* trigonal TiV2WN4 (space group P3m1): GGA-PBEsol elastic stiffness coefficient c33 839.0 GPa, elastic stiffness coefficient c44 240.4 GPa, Poisson's ratio (Voigt–Reuss–Hill average) 0.211, v_L (polycrystal) 8.704 km s⁻¹, polycrystalline shear wave velocity 5.269 km s⁻¹, Θ_D (elastic) 831.1 K
* tetragonal BaMg2Au2 (space group I4/mmm): HSE06 elastic stiffness coefficient c33 66.80 GPa, elastic stiffness coefficient c44 20.68 GPa, Poisson's ratio (Voigt–Reuss–Hill average) 0.314, v_L (polycrystal) 3.066 km s⁻¹, polycrystalline shear wave velocity 1.597 km s⁻¹, Θ_D (elastic) 180.4 K
* rhombohedral Ti2PtAl3 (space group R-3m): GGA-PBEsol elastic stiffness coefficient c33 309.9 GPa, elastic stiffness coefficient c44 96.68 GPa, Poisson's ratio (Voigt–Reuss–Hill average) 0.234, v_L (polycrystal) 6.426 km s⁻¹, polycrystalline shear wave velocity 3.787 km s⁻¹, Θ_D (elastic) 502.0 K
* rhombohedral La3Au3BiSbPH3 (space group R3): HSEsol elastic stiffness coefficient c33 109.4 GPa, elastic stiffness coefficient c44 51.41 GPa, highest zone-center phonon frequency of the computed cell 1330 cm-1, La3Au3Bi2SbH3–La3Au3SbP2H3 mixing energy (R3 endmembers as reference) -3.192 meV atom⁻¹, Poisson's ratio (Voigt–Reuss–Hill average) 0.267, v_L (polycrystal) 3.848 km s⁻¹
* Zr2MoB6 (space group P6/mmm): GGA-PBEsol elastic stiffness coefficient c33 356.4 GPa, elastic stiffness coefficient c44 228.8 GPa, Poisson's ratio (Voigt–Reuss–Hill average) 0.204, v_L (polycrystal) 8.952 km s⁻¹, polycrystalline shear wave velocity 5.459 km s⁻¹, Θ_D (elastic) 846.0 K
* tetragonal Sc3Ni2Hg (space group P4/mmm): r²SCAN elastic stiffness coefficient c33 141.3 GPa, elastic stiffness coefficient c44 52.54 GPa, Poisson's ratio (Voigt–Reuss–Hill average) 0.311, v_L (polycrystal) 4.767 km s⁻¹, polycrystalline shear wave velocity 2.495 km s⁻¹, Θ_D (elastic) 320.2 K
* V2WTa2 (space group R-3m): GGA-PBEsol elastic stiffness coefficient c33 298.4 GPa, elastic stiffness coefficient c44 65.45 GPa, free-carrier plasma energy averaged over all directions 7.123 eV, ab-plane unscreened plasma frequency 7.141 eV, c-axis Drude plasma frequency 7.086 eV, ρ_0λ averaged over transport directions 4.947 10⁻¹⁶ Ω m²
* LaScO3 (space group R3c): GGA-PBEsol elastic stiffness coefficient c33 158.8 GPa, elastic stiffness coefficient c44 76.04 GPa, Poisson's ratio (Voigt–Reuss–Hill average) 0.268, v_L (polycrystal) 6.405 km s⁻¹, polycrystalline shear wave velocity 3.604 km s⁻¹, Θ_D (elastic) 505.2 K
* tetragonal VMo7 (space group P4/mmm): HSE06 elastic stiffness coefficient c33 524.5 GPa, elastic stiffness coefficient c44 107.5 GPa, Poisson's ratio (Voigt–Reuss–Hill average) 0.298, v_L (polycrystal) 6.781 km s⁻¹, polycrystalline shear wave velocity 3.640 km s⁻¹, Θ_D (elastic) 489.6 K
* tetragonal CaCo2SiP (space group I4mm): HSE06 elastic stiffness coefficient c33 199.8 GPa, elastic stiffness coefficient c44 121.9 GPa, Poisson's ratio (Voigt–Reuss–Hill average) 0.179, v_L (polycrystal) 7.428 km s⁻¹, polycrystalline shear wave velocity 4.646 km s⁻¹, Θ_D (elastic) 633.0 K
* rhombohedral WIr3O8 (space group R-3): GGA-PBEsol elastic stiffness coefficient c33 458.7 GPa, elastic stiffness coefficient c44 159.3 GPa, Poisson's ratio (Voigt–Reuss–Hill average) 0.301, v_L (polycrystal) 6.431 km s⁻¹, polycrystalline shear wave velocity 3.433 km s⁻¹, Θ_D (elastic) 534.7 K
* tetragonal Cu3AsTe4 (space group I-42m): GGA-PBEsol elastic stiffness coefficient c33 76.48 GPa, elastic stiffness coefficient c44 26.58 GPa, Poisson's ratio (Voigt–Reuss–Hill average) 0.353, v_L (polycrystal) 3.731 km s⁻¹, polycrystalline shear wave velocity 1.778 km s⁻¹, Θ_D (elastic) 201.4 K
* tetragonal NiAg8 (space group I4/mmm): GGA-PBEsol elastic stiffness coefficient c33 152.8 GPa, elastic stiffness coefficient c44 61.57 GPa, Poisson's ratio (Voigt–Reuss–Hill average) 0.362, v_L (polycrystal) 4.090 km s⁻¹, polycrystalline shear wave velocity 1.904 km s⁻¹, Θ_D (elastic) 253.6 K
* tetragonal KLiO (space group I4/mmm): GGA-PBEsol elastic stiffness coefficient c33 55.84 GPa, elastic stiffness coefficient c44 5.44 GPa, Poisson's ratio (Voigt–Reuss–Hill average) 0.349, v_L (polycrystal) 4.932 km s⁻¹, polycrystalline shear wave velocity 2.374 km s⁻¹, Θ_D (elastic) 295.6 K
* tetragonal HfPtCuSi2 (space group I-4m2): GGA-PBEsol elastic stiffness coefficient c33 311.5 GPa, elastic stiffness coefficient c44 81.20 GPa, Poisson's ratio (Voigt–Reuss–Hill average) 0.334, v_L (polycrystal) 5.000 km s⁻¹, polycrystalline shear wave velocity 2.498 km s⁻¹, Θ_D (elastic) 340.1 K
* tetragonal AlNO4 (space group I-4): GGA-PBEsol elastic stiffness coefficient c33 65.38 GPa, elastic stiffness coefficient c44 32.95 GPa, Poisson's ratio (Voigt–Reuss–Hill average) 0.274, v_L (polycrystal) 5.724 km s⁻¹, polycrystalline shear wave velocity 3.192 km s⁻¹, Θ_D (elastic) 477.0 K
* tetragonal TiZnBi (space group I4/mmm): GGA-PBEsol elastic stiffness coefficient c33 130.3 GPa, elastic stiffness coefficient c44 43.26 GPa, Poisson's ratio (Voigt–Reuss–Hill average) 0.258, v_L (polycrystal) 3.843 km s⁻¹, polycrystalline shear wave velocity 2.193 km s⁻¹, Θ_D (elastic) 268.2 K
* rhombohedral V2MoN3 (space group R32): HSE06 elastic stiffness coefficient c33 972.2 GPa, elastic stiffness coefficient c44 263.2 GPa, Poisson's ratio (Voigt–Reuss–Hill average) 0.204, v_L (polycrystal) 10.14 km s⁻¹, polycrystalline shear wave velocity 6.179 km s⁻¹, Θ_D (elastic) 983.4 K
* rhombohedral Hf3S5Te (space group R3): rVV10 elastic stiffness coefficient c33 34.56 GPa, elastic stiffness coefficient c44 8.42 GPa, highest zone-center phonon frequency of the computed cell 303.3 cm-1, Poisson's ratio (Voigt–Reuss–Hill average) 0.234
* MoNi3Al2 (space group P4/mmm): GGA-PBEsol elastic stiffness coefficient c33 234.3 GPa, elastic stiffness coefficient c44 149.9 GPa, Poisson's ratio (Voigt–Reuss–Hill average) 0.310, v_L (polycrystal) 6.493 km s⁻¹, polycrystalline shear wave velocity 3.408 km s⁻¹, Θ_D (elastic) 495.4 K
* tetragonal Ag2AuSbTe4 (space group I-42m): GGA-PBEsol elastic stiffness coefficient c33 57.63 GPa, elastic stiffness coefficient c44 17.32 GPa, Poisson's ratio (Voigt–Reuss–Hill average) 0.396, v_L (polycrystal) 3.101 km s⁻¹, polycrystalline shear wave velocity 1.288 km s⁻¹, Θ_D (elastic) 137.0 K
* tetragonal TaTiMo3 (space group I4mm): GGA-PBEsol elastic stiffness coefficient c33 362.4 GPa, elastic stiffness coefficient c44 61.27 GPa, free-carrier plasma energy averaged over all directions 6.732 eV, ab-plane unscreened plasma frequency 7.185 eV, c-axis Drude plasma frequency 5.720 eV, ρ_0λ averaged over transport directions 6.888 10⁻¹⁶ Ω m²
* hexagonal Ti2AgCuAl2 (space group P-6m2): GGA-PBEsol elastic stiffness coefficient c33 173.2 GPa, elastic stiffness coefficient c44 60.12 GPa, free-carrier plasma energy averaged over all directions 3.793 eV, ab-plane unscreened plasma frequency 2.346 eV, c-axis Drude plasma frequency 5.671 eV, ρ_0λ averaged over transport directions 10.42 10⁻¹⁶ Ω m²
* trigonal Pb5SnTe6 (space group P-3m1): GGA-PBEsol elastic stiffness coefficient c33 65.77 GPa, elastic stiffness coefficient c44 46.13 GPa, Poisson's ratio (Voigt–Reuss–Hill average) 0.244, v_L (polycrystal) 3.198 km s⁻¹, polycrystalline shear wave velocity 1.860 km s⁻¹, Θ_D (elastic) 191.4 K